First-principles data

orthorhombic BiPt2La4 [Cmcm, #63] by r²SCAN => E_f -1.10 eV/atom
triclinic C8H10Br2N6Zn [P-1, #2] by r2SCAN+rVV10 => E_f -0.20 eV/atom
rhombohedral CuNaF2 [R-3m, #166] by r²SCAN => E_f -2.10 eV/atom
monoclinic Sc4N2Se3 [C2/m, #12] by r²SCAN => E_f -1.99 eV/atom
Y2RuIrGe2 [Pmc21] by r²SCAN => E_f -0.90 eV/atom
orthorhombic CoSr2B10 [Pbam, #55] by r²SCAN => E_f -0.42 eV/atom
triclinic C10H11N3OS [P-1, #2] by r2SCAN+rVV10 => E_f -0.05 eV/atom
Ca3Cu7Ga2 [R-3m] by r²SCAN => E_f -0.19 eV/atom
tetragonal Zn4Rh2La [P42/mnm, #136] by r²SCAN => E_f -0.54 eV/atom
Co5GaB2 [Immm] by r²SCAN => E_f -0.11 eV/atom
triclinic C11H7O3Re [P-1, #2] by r2SCAN+rVV10 => E_f -0.19 eV/atom
rhombohedral Zn16Y2Si [R3m, #160] by r²SCAN => E_f -0.25 eV/atom
monoclinic Zn7Au3Ag2 [P2/m, #10] by r²SCAN => E_f -0.08 eV/atom
orthorhombic AuPdCaSr [Amm2, #38] by r²SCAN => E_f -0.75 eV/atom
hexagonal CaAs2O6 [P63/mcm, #193] by r²SCAN => E_f -1.93 eV/atom
monoclinic Y6GeAs2S3 [C2/m, #12] by r²SCAN => E_f -1.96 eV/atom
monoclinic CuCs2I3 [C2/c, #15] by r2SCAN+rVV10 => E_f -1.24 eV/atom
tetragonal ZnWTa2 [P4/mmm, #123] by r²SCAN => E_f -0.05 eV/atom
Na2CuAuTe2 [P-6m2] by r2SCAN+rVV10 => E_f -0.55 eV/atom
tetragonal Ga2Pd9Cr [P4/mmm, #123] by r²SCAN => E_f -0.36 eV/atom
monoclinic Hf3O3N2 [Cm, #8] by r²SCAN => E_f -2.93 eV/atom
triclinic C18H24CuN2O12 [P-1, #2] by r2SCAN+rVV10 => E_f -0.53 eV/atom
tetragonal IrCuBa2O6 [I4/m, #87] by r²SCAN => E_f -1.79 eV/atom
K3Ac2NpS6 [C2/m] by r2SCAN+rVV10 => E_f -2.10 eV/atom
tetragonal ordered Ni3Ge0.8Si0.2 [P4/mmm, #123] by r²SCAN => E_f -0.28 eV/atom
rhombohedral TlNaB2Cl8 [R-3, #148] by r2SCAN+rVV10 => E_f -1.36 eV/atom
BaYAuSe3 [C2/m] by r2SCAN+rVV10 => E_f -1.68 eV/atom
tetragonal samarium orthoarsenate (SmAsO4) [I41/a, #88] by r²SCAN => E_f -2.60 eV/atom
rhombohedral Sn2AgNaI6 [R3, #146] by r2SCAN+rVV10 => E_f -0.63 eV/atom
MgGeP [R-3m] by r²SCAN => E_f -0.38 eV/atom
Ti2AuO [Cmcm] by r²SCAN => E_f -1.53 eV/atom
Ca3Co2O7 [Cmc21] by r2SCAN+U => E_f -2.13 eV/atom